Computed values

DFT (r2SCAN) run on Os (space group P6_3/mmc, no. 194), solute Ta atoms (remark: this method missed its lab check on differences between solutes) finished: Q_vac (equilibrium, from the most stable site) = 6.32 eV
DFT (r2SCAN) run on nitrogen-doped ZnTe (F-43m) with a dopant concentration of 2.8×10²⁰ atoms/cm³ (1.56% of the tellurium replaced), periodic array of neutral dopants, at the undoped r2SCAN+rVV10 lattice, no spin-orbit coupling (remark: not checked against measurements) finished: relative band velocity at E_F (doped/undoped, with the dopant-array band-folding correction) = 0.96, spectral weight of the unfolded band at the Fermi surface = 96 %, nitrogen admixture in the band at the Fermi energy = 0.7 %, projection of the pristine host band onto the atom the dopant replaces, at the Fermi surface = 1.3 %
HISS + transition-state theory with a kT/h prefactor run on O vacancy near the interface of orthorhombic Hf0.5Zr0.5O2(100) on amorphous SiO2, 0.3 Å into the orthorhombic Hf0.5Zr0.5O2 from interface 2, total charge 0, reaction: the O vacancy + H2 → 2 H on its cations (remark: one path at one site in one model; an end point may not be fully relaxed; not checked against measurements) finished: log10 of the forward rate constant (s⁻¹) from the ZPE-corrected barrier at 125 °C = 1.3, log10 of the forward rate constant (s⁻¹) from the ZPE-corrected barrier at 400 °C = 6.3, log10 of the ZPE-corrected reverse rate constant in s⁻¹ at 125 °C = -6.9, log10 of the ZPE-corrected reverse rate constant in s⁻¹ at 400 °C = 1.4
HSE06-D3(BJ)//r²SCAN+rVV10 run on F-covered monoclinic HfO2(-111), 18.3 F atoms/nm², reaction Hf* + F* + HNMe2(g) → Hf(NMe2)* + HF(g) at a top Hf atom (originally bonded to 6 F; already out on the surface, 6.3 Å from its lattice site), in a rebuilt form of the surface, 1.31 nm² cell (remark: not checked against measurements; includes a rearrangement of the surface; the surface has many rebuilt forms, and lower ones may exist; the surface is metastable, as it has a lower form) finished: ligand-uptake reaction energy = 0.81 eV